Q: What does r2SCAN+rVV10 give for AlMn3As3 [P21/m, no. 11]?
A: The net spin moment is 0.0 μ_B/atom.

Task: estimate the r2SCAN+rVV10 result for Sn2Sc2O5 [P21/c, no. 14].
Answer: net spin moment 0.0 μ_B/atom